According to r²SCAN, CuSb3(PO4)6 (R3) has a gap slope with pressure of 35.8 meV/GPa, a calculated gap slope with log volume of -2.64 eV, a calculated least direct gap slope with log volume of -4.20 eV, a log moment slope with log volume of 0.02 and a hydrostatic bulk modulus of 73.7 GPa.
According to r²SCAN+SOC, CaAgVO4 (Pnma, orthorhombic) has a valence spin splitting of 0.00 meV, a valence spin splitting coefficient α of 0.00 eV Å, a conduction spin splitting of 0.00 meV and a conduction spin splitting coefficient α of 0.00 eV Å.
At the r²SCAN+rVV10 level, C10H6CoN6NaO8 (P-1, triclinic) shows an electrons per atom (filled shells, Co 3d) of 7.4, a band centre from the valence band top (filled shells, Co 3d) of -1.27 eV, an electrons per atom (filled shells, C 2p) of 2.4, a band centre from the valence band top (filled shells, C 2p) of -5.51 eV, an electrons per atom (filled shells, O 2p) of 4.6 and a band centre from the valence band top (filled shells, O 2p) of -3.38 eV.
According to r²SCAN, Li2CaPbF8 (I-4, tetragonal) has an electrons per atom (filled shells, Pb 6s) of 0.8, a band centre from the valence band top (filled shells, Pb 6s) of -5.92 eV, an electrons per atom (filled shells, Pb 6p) of 0.7, a band centre from the valence band top (filled shells, Pb 6p) of -2.94 eV, an electrons per atom (filled shells, F 2p) of 5.7 and a band centre from the valence band top (filled shells, F 2p) of -1.22 eV.